Compound  Symmetry  Case  Functional  (1/ρ)(dρ/dT) of the phonon-limited resistivity at 300 K in r2SCAN with any SOC correction [% per K]
ordered Ba0.5Ca0.5Sn  #63  -  Ziman's formula (on r2SCAN's electron-phonon coupling, with PBEsol's spin-orbit correction)  0.344
InNi6Ta  #123  -  Ziman's formula (on r2SCAN's electron-phonon coupling, with PBEsol's spin-orbit correction)  0.367
Sc5SbSe5  C2/m  -  Ziman's formula (on r2SCAN's electron-phonon coupling, with PBEsol's spin-orbit correction)  0.370
W7Zr  #123  spin-orbit: if heavy  Ziman's formula (on r2SCAN's electron-phonon coupling, with PBEsol's spin-orbit correction)  0.369
Hf2YN3  #139  -  Ziman's formula (on r2SCAN's electron-phonon coupling, with PBEsol's spin-orbit correction)  0.416
Pd2BiTe2  #194  -  Ziman's formula (on r2SCAN's electron-phonon coupling, with PBEsol's spin-orbit correction)  0.343
Au3Ba2Si  #69  -  Ziman's formula (on r2SCAN's electron-phonon coupling, with PBEsol's spin-orbit correction)  0.350
SnNi5As2  #71  -  Ziman's formula (on r2SCAN's electron-phonon coupling, with PBEsol's spin-orbit correction)  0.357
Ta5Se2  #139  -  Ziman's formula (on r2SCAN's electron-phonon coupling, with PBEsol's spin-orbit correction)  0.352
Pd6HfLa  #225  spin-orbit: if heavy  Ziman's formula (on r2SCAN's electron-phonon coupling, with PBEsol's spin-orbit correction)  0.350
Hf4BN3  #166  spin-orbit: if heavy  Ziman's formula (on r2SCAN's electron-phonon coupling, with PBEsol's spin-orbit correction)  0.409
YPt7Si2  I4/mmm  -  Ziman's formula (on r2SCAN's electron-phonon coupling, with PBEsol's spin-orbit correction)  0.363
PtNaGe3  #107  -  Ziman's formula (on r2SCAN's electron-phonon coupling, with PBEsol's spin-orbit correction)  0.347
Ta2N  P-31m  -  Ziman's formula (on r2SCAN's electron-phonon coupling, with PBEsol's spin-orbit correction)  0.371
AgMgLu  #189  -  Ziman's formula (on r2SCAN's electron-phonon coupling, with PBEsol's spin-orbit correction)  0.347
TiHfCN  #160  -  Ziman's formula (on r2SCAN's electron-phonon coupling, with PBEsol's spin-orbit correction)  0.469